DFT results

Within r2SCAN, SrEuIr4Ge4 [Cmmm] is found to have a magnetic moment of 0.69 μB per atom.
Within r2SCAN, Ta2MnO6 [#12] (in the MnV2O6 lattice) is found to have a magnetic moment of 0.56 μB per atom.
FeCo2 [#15] was studied in vdW-DF2, where its magnetic moment equals 1.87 μB per atom.
Within r2SCAN, FePdOTe [#129] (uniaxial strain ε = -1% along [110]) (remark: doubtful: it relaxed to a cell whose proportions differ from the given one's by over 8%) is found to have a magnetic moment of 1.08 μB per atom.
Sn2CuAu2Co [#71] (uniaxial strain ε = -1.5% along [100]) was studied in PBEsol+SOC (remark: not the ground state), where its magnetic moment equals 0.13 μB per atom.
VMoSe4 [#187] was studied in vdW-DF-C09, where its magnetic moment equals 0.13 μB per atom.
Ga2ZnV [#123] was studied in r2SCAN, where its magnetic moment equals 0.29 μB per atom.
NiWO4 [P2/c] was studied in PBEsol (remark: not the ground state), where its magnetic moment equals 0.33 μB per atom.
Within HSE06, Cd5CoLa [#123] (remark: doubtful: the cells may be in different spin or electronic states, so their differences needn't come from the stated change) is found to have a magnetic moment of 0.27 μB per atom.
Within r²SCAN+rVV10, Sr2CuI6 [C2/m] is found to have a magnetic moment of 0.10 μB per atom.
Within HSE06, AlMnIr2 [#123] is found to have a magnetic moment of 1.12 μB per atom.
Within LDA, NiCoO3 [#148] is found to have a magnetic moment of 0.19 μB per atom.
Within r²SCAN+D3(BJ), V2S5 [#15] is found to have a magnetic moment of 0.57 μB per atom.
PtCo4Hf [#216] was studied in LAK, where its magnetic moment equals 1.23 μB per atom.
AgCuBr2Cl2 [#5] was studied in rVV10 (remark: not the ground state), where its magnetic moment equals 0.06 μB per atom.
V2Cs2Br5Cl [#38] was studied in PBEsol (remark: not the ground state), where its magnetic moment equals 0.60 μB per atom.
NiPt [#166] (+0.5% (11-20) biaxial strain) was studied in LDA, where its magnetic moment equals 0.46 μB per atom. When unstrained NiPt (disordered, Fm-3m) is measured, the saturation moment per atom is 0.25 μB (disordered, vibrating sample magnetometer).
AgV3 [#223] was studied in HSE06, where its magnetic moment equals 0.64 μB per atom.
Ni2SiO4 spinel was studied in LDA, where its magnetic moment equals 0.57 μB per atom.
MnCaS2O8 [#12] (in the CaCoS2O8 lattice) was studied in r2SCAN, where its magnetic moment equals 0.42 μB per atom.
Within PBEsol, YGd3O [#221] (at 0.5 gigapascals) is found to have a magnetic moment of 4.34 μB per atom.
Al2Co3Fe [#123] was studied in MS-PBEl, where its magnetic moment equals 0.87 μB per atom.
Within PBEsol+U, H4NiO2Br2 [#12] is found to have a magnetic moment of 0.22 μB per atom.
NbFeO4 [#22] was studied in PBEsol, where its magnetic moment equals 0.00 μB per atom.
GaMn2Ti [#225] (+1.2% (001) biaxial strain) was studied in PBEsol (remark: doubtful), where its magnetic moment equals 0.73 μB per atom.
tau-MnAl [P4/mmm] was studied in AM05, where its magnetic moment equals 1.13 μB per atom.
Within PBEsol+SOC, SnCo2MnSc2 [#164] is found to have a magnetic moment of 0.70 μB per atom.
Within PBEsol, Mn2CoSn3 [Cmmm] is found to have a magnetic moment of 0.82 μB per atom.
Within revTPSS, Cs2NaFeCl6 double perovskite [Fm-3m] (+0.75% shear strain between [001] and [110]) is found to have a magnetic moment of 0.50 μB per atom.
Within TM, Ir6CoFe2 [#162] (+4.5% (0001) biaxial strain) is found to have a magnetic moment of 0.84 μB per atom.
MoTeS4 [#10] (+2% (100) biaxial strain) was studied in HSEsol, where its magnetic moment equals 0.33 μB per atom.
Within LDA, MnSeF [#156] is found to have a magnetic moment of 1.33 μB per atom.